Computed values

## hydroxylated wurtzite ZnO(0001), with 5.6 bridging OH per nm², reaction OH* + CF3COOH → O2CCF3* + H2O (surface group's replacement), 1.08 nm² cell
HSE06-D3(BJ)//r²SCAN+rVV10 results
remark: not checked against measurements; the polar slab has an unscreened field; the product isn't quite the equation's
overall reaction energy, from separated reactants to separated products: -1.25 eV
product-complex energy relative to the separated reactants (products adsorbed, not yet desorbed): -2.22 eV
E_des (product): 0.97 eV

## W at the Σ11 (113)[1-10] symmetric tilt grain boundary in fcc Rh, one solute atom per 0.84 nm²
DFT-PBEsol results
remark: the same calculation in r2SCAN missed its lab check
minimum segregation energy over all sites, relative to a substitutional site in bulk Rh (negative if bound): -0.01 eV